Computed values

According to r2SCAN ΔSCF on r2SCAN+rVV10 geometries, a surface O atom (bonded to H and Si, and to Al of the adsorbate; 0.2 Å above the adsorbate-free surface's top heavy atom) beside the adsorbed product of the step O-SiMe3* + Al2Me6 → O-Al2Me5* + SiMe4 (earlier: SiMe3(NMe2) binds at O-H and loses NMe2 as HNMe2) on α-cristobalite SiO₂ (101) with silanol number αOH = 4.9 nm⁻² (single silanols) (surface concentration Γ = 0.61 nm⁻²) (remark: its lab check passed, but had no case like this; the product may have lower forms) has an O 1s core ionization energy (relative to the vacuum level of the surface with no adsorbate, calibrated using one experimental peak) of 540.06 eV, a ΔBE(O 1s) vs. the substrate peak of 2.09 eV, an initial-state contribution to the substrate-referenced oxygen 1s binding-energy shift of 1.72 eV and an O 1s final-state shift vs. the substrate line of 0.37 eV.